Simulation summary

1. HfCo4Ge3 in I4/mmm: HSEsol (remark: doubtful: it relaxed to a cell whose proportions differ from the given one's by over 8%) elastic constant C44 -182.2 GPa, largest spin moment on one atom 1.215 μB
2. Ba8LaYS10 in P4: MACE-MPA-0 (machine-learned potential) elastic constant C44 18.87 GPa, Poisson's ratio (Hill average) 0.250, longitudinal speed of sound in a polycrystal 4.110 km/s, transverse speed of sound in a polycrystal 2.373 km/s, elastic Debye temperature 248.7 K
3. Sr2CaBN3 in P4/mmm: MACE-MPA-0 (machine-learned potential) elastic constant C44 17.60 GPa, Poisson's ratio (Hill average) 0.331, longitudinal speed of sound in a polycrystal 5.502 km/s, transverse speed of sound in a polycrystal 2.765 km/s, elastic Debye temperature 358.9 K
4. Sr5Bi2OS in P4/mmm: SevenNet-0 (machine-learned potential) elastic constant C44 3.30 GPa, Poisson's ratio (Hill average) 0.377, longitudinal speed of sound in a polycrystal 3.242 km/s, transverse speed of sound in a polycrystal 1.442 km/s, elastic Debye temperature 152.5 K
5. Ga4Al4P5As3 in P3m1: PET-OMat-S (machine-learned potential) elastic constant C44 36.84 GPa, Poisson's ratio (Hill average) 0.248, Vickers hardness (empirical estimate) 6.588 GPa, longitudinal speed of sound in a polycrystal 5.982 km/s, transverse speed of sound in a polycrystal 3.465 km/s, elastic Debye temperature 409.3 K
6. NiAgIn4 in P4/mmm: SevenNet-l3i5 (machine-learned potential) elastic constant C44 13.48 GPa, Poisson's ratio (Hill average) 0.382, longitudinal speed of sound in a polycrystal 3.147 km/s, transverse speed of sound in a polycrystal 1.375 km/s, elastic Debye temperature 162.8 K
7. Hf5Se4 in I4/m: SevenNet-0 (machine-learned potential) elastic constant C44 34.07 GPa, Poisson's ratio (Hill average) 0.385
8. Ru3AgCo3 in R3m: PET-OMat-S (machine-learned potential) elastic constant C44 69.89 GPa, Poisson's ratio (Hill average) 0.293, longitudinal speed of sound in a polycrystal 5.469 km/s, transverse speed of sound in a polycrystal 2.961 km/s, elastic Debye temperature 415.8 K